Crystal, Method, Result
R-3m CaCN2(01-12) on P6222 CrSi2(10-10), r2SCAN+rVV10, shortest distance across 1.91 Å
film of orthorhombic indium oxyfluoride (011) on rhombohedral SrZrN₂ (101̄4), r2SCAN+rVV10, work of separation 1.57 J/m²; shortest distance across 2.17 Å; interface dipole 1.68 eV